Simulation summary

r2SCAN meta-GGA run on amorphous-phase InGaZnO4, O atom (bonded to 1 In and 3 Zn; 3.88 Å from the defect) at an O vacancy (charge +2; the missing O was bonded to 1 In, 1 Ga and 1 Zn; nearest metals Ga at 2.1 Å, Zn at 2.1 Å, In at 2.5 Å, Ga at 3.0 Å and Zn at 3.4 Å) (remark: such values missed their lab check; a learned potential made the glass; the sign means little, as η is near 1) finished: ¹⁷O C_Q = 2.37 MHz, electric field gradient asymmetry parameter = 0.96
PBEsol ΔSCF on r2SCAN+rVV10 geometries run on bare TiN (100) substrate, C atom (bonded to H and 2 C, and to Ti of the surface; one of 2 alike) of intact adsorbed benzaldehyde, coverage 0.86 × 10¹⁴ cm⁻² (remark: its lab check passed, but had no case like this) finished: C 1s core-level binding energy relative to EF (calibrated against one experimental peak) = 284.17 eV
PBEsol on r2SCAN+rVV10 geometries run on TiO2 in the rutile structure with Ce occupying 3 of the Ti sites in 8 formula units, stress-free C2 structure, single quasirandom configuration, undistorted rutile axes chosen so that a ≤ b (remark: this method missed its lab check) finished: optical relative permittivity parallel to a = 6.21, optical dielectric constant along the b axis = 6.21, high-frequency relative permittivity parallel to the c axis = 7.68
B2GP-PLYP-D3(BJ)//ωB97X-D3(BJ) run on Cl atom loss from gaseous CFCl2 to form CFCl (remark: not checked against measurements) finished: BDE at 0 K = 2.56 eV
PBE0-D3(BJ)//ωB97X-D3(BJ) run on gas-phase dissociation Me2O → CH2OMe + H, parent molecule: dimethyl ether (remark: not checked against measurements) finished: BDE at 0 K = 3.91 eV
PBE0-D3(BJ)//ωB97X-D3(BJ) run on gas-phase dissociative ionization e⁻ + Mg(thd) → Mg⁺ + thd + 2 e⁻, thd: 2,2,6,6-tetramethyl-3,5-heptanedionato (remark: not checked against measurements) finished: thermochemical onset at 0 K = 11.00 eV
PBEsol ΔSCF on r2SCAN+rVV10 geometries run on H-terminated Si(111) (one H per top-layer Si atom), O atom (in C5H9O2; bonded to H and C; donating an H bond to O) of reacted acetylacetone (enol) (turned into C5H9O2 (with H from the slab, on Si)), coverage 0.87 × 10¹⁴ cm⁻² (remark: not checked against measurements; other products may be lower) finished: core-level O 1s binding-energy shift (relative to O bonded to H and C in gaseous Hacac) = -1.35 eV
DD-RSH-CAM run on polar orthorhombic ZrO2, substitutional Pt impurity at the Zr site (remark: a charge may not be stable) finished: ZPL energy for hole capture by the -1 charge state = 3.42 eV, lattice relaxation energy for hole capture by the -1 charge state = 1.77 eV, avg. phonon energy (h⁺ capture at q = -1) = 49 meV, lower bound on the Huang–Rhys factor S for hole capture in charge state -1 = 36.1, classical barrier for nonradiative hole capture in charge state -1 = 0.39 eV, free-to-bound emission peak (radiative hole capture, initial q = -1) = 1.65 eV
r2SCAN (VASP) run on InP (#216), arsenic replacing phosphorus at the intrinsic stacking fault on the (111) plane, in the q = 0 charge state (remark: not checked against measurements) finished: segregation energy at the site closest to the fault plane (negative = bound) = 0.000 eV, segregation energy at the lowest-energy site near the fault (negative = bound) = -0.001 eV
r2SCAN+rVV10 run on α-cristobalite SiO2(101) with 4.9 Q³ silanols/nm², surface O atom (bonded to Si, and to Hf of the adsorbate; 0.3 Å below the adsorbate-free surface's top heavy atom) beside the adsorbed product of the step Hf-O-H* + Sn(NMe2)4 → Hf-O-Sn(NMe2)3* + HNMe2 (earlier: HfCl4 binds at O-H and loses Cl as HCl, then H2O replaces the grafted group's Cl with OH, releasing HCl (three times)), coverage 0.61 × 10¹⁴ cm⁻² (remark: the product may have lower forms) finished: interatomic distance between bonded O and Si atoms = 1.60 Å, O(surface)-Hf(adsorbate) bond distance = 1.96 Å
r2SCAN with HSE06 band edges run on 3C-SiC, substitutional Ti impurity at the C site (remark: less sure for a partly filled d or f shell; a lower state may be missing; this method missed its lab check) finished: trap level Et − Ev (+2/+1) = 1.78 eV, trap depth Ec − Et (+2/+1) = 0.45 eV, trap level Et − Ev (+1/0) = 2.06 eV, trap depth Ec − Et (+1/0) = 0.16 eV; vs experiment: SiC (4H, P63mc): defect level below the conduction band 0.17 eV (for Ti, donor), defect level below the conduction band 0.13 eV (for Ti, donor)
r2SCAN-D4/SMD//B3LYP-D4 with 12 explicit outer waters run on formation of [SbCl2(OH)2]⁻ from [SbCl(OH)3]⁻, Cl⁻ and H⁺ in aqueous solution with release of H2O (remark: not checked against measurements, and ωB97M-V/SMD's mean absolute error on binding constants is 1.8 log units) finished: base-10 logarithm of the equilibrium constant at 25 °C = 1.3